DFT results

MgCd6ZnSe8 [P-42m], Va(Cd)^{0} (site 2 of 3), 32-atom cell / DSH (remark: doubtful: the run may have ended in a false, metastable or unconverged electronic or spin state) / theoretical widest gap near the Fermi level 1.548 eV / theoretical gap between filled and empty levels 0.000 eV / net spin moment of the cell 0.250 μB / largest spin moment on one atom 0.127 μB
NbWCr2 [P4/mmm] / DFT-LDA / density of states within about 0.4 eV of the Fermi level 0.649 states/eV per atom
MgMnF4 [P21/c], Br(F) (next to 1 Mg and 2 Mn), 1 in 24 / PBEsol+DMFT / largest lasting moment of a d shell in the paramagnet 4.927 μB / largest instantaneous moment of a d shell 4.934 μB
Mg3Ag3Zn2 [Immm], (100) surface, 5.0 Å film / r²SCAN / surface energy 1.09 J/m2
Hf4Ir3Cu [I4/mmm], Zr(Hf), 5% Zr / HSE (remark: doubtful: the cells may differ in a second way, such as a distortion that only some of them made, so their differences needn't come from the stated change) / density of states within about 0.4 eV of the Fermi level 0.359 states/eV per atom
GaBAs2 [P3m1], (11-20) surface, 14.6 Å film / HSE / mean distance to the nearest neighbour 2.159 Å / distance between the film's outermost nuclei 13.76 Å / shortest distance between two atoms 2.025 Å
FeCo3Ni3 [P63/m] / GGA-PBEsol / lowest optical phonon at the zone centre (negative if imaginary) 169.6 cm⁻¹
Ce2GeBr2 [P-3m1] / r2SCAN+D3(BJ) (remark: doubtful: the cell isn't fully relaxed) / density of states within about 0.4 eV of the Fermi level 1.582 states/eV per atom / spin polarisation near the Fermi level 93.39 % / largest spin moment on one atom 0.929 μB
Ru2RhCo5 [P3m1] / HSE / density of states within about 0.4 eV of the Fermi level 0.422 states/eV per atom / spin polarisation near the Fermi level -25.78 % / largest spin moment on one atom 2.300 μB
Hf6InN [R-3], As substituting for N, 1 in 4 / PET-MAD-S 1.6 (machine-learned potential) / substitution energy 3.99 eV
Ti6CN2 [P42/mnm] / r2SCAN+D3(BJ)-ATM / volume 12.4 Å³/atom
Ta3NbO10 [P1], Va(Ta)^{0} (site 1 of 3), 28-atom cell / HSE / mean outward shift of the defect site's first shell of neighbours -0.245 Å / largest shift of a host atom 1.718 Å
LaNbMnGe2 [I-4m2] / rev-vdW-DF2 / net moment 0.38 μB/atom
Pt5Cu7 [C2/m], Cu(Pt)^{0} (site 3 of 3), 36-atom cell, Pt-rich / MACE-MPA-0 (machine-learned potential) / defect formation energy 0.32 eV
KLi2AcBi2 [P-3m1] / r²SCAN / volume 32.1 Å³/atom
La5YSb6 [C2/m] / GGA-PBEsol / volume 32.7 Å³/atom
Sr4PbS5 [I4/m], (110) surface plane, 6.7 Å film / HSE / mean distance to the nearest neighbour 2.874 Å / distance between the film's outermost nuclei 5.340 Å / shortest distance between two atoms 2.823 Å
Ba4PtPd2 [I-42d] / r2SCAN+SOC / density of states within about 0.4 eV of the Fermi level 0.549 states/eV per atom
Sc5Ga2Te [Fmmm], neutral Te vacancy, 32-atom cell, from the pure elements / PET-OMAD-S (machine-learned potential) / defect formation energy 4.18 eV
Fe3O4 [Amm2] / r²SCAN / density of states within about 0.4 eV of the Fermi level 0.297 states/eV per atom / largest spin moment on one atom 3.804 μB; vs measured: Fe3O4 (Fd-3m): ordered moment = 4 μB (powder, for Fe, 298 K, A (tetrahedral) site, room temperature uncertain)
Mg4Y5Zn [P4/mmm] / GGA-PBEsol / density of states within about 0.2 eV of the Fermi level 1.218 states/eV per atom
CaZnAsCl [R-3m] / r2SCAN+D4 (remark: doubtful: it includes the strain energy of another functional's geometry) / energy of formation -1.52 eV/atom
Co2Rh3PtNi2 [Cm] / HSE (remark: doubtful: it includes the strain energy of another functional's geometry) / energy of formation -0.23 eV/atom
TiPdP, (001) slab, about 11 Å thick (on the ordered crystal's own axes), with V for the outermost Ti / r²SCAN / density of states within about 0.2 eV of the Fermi level 0.488 states/eV per atom / spin polarisation near the Fermi level 31.38 % / largest spin moment on one atom 2.202 μB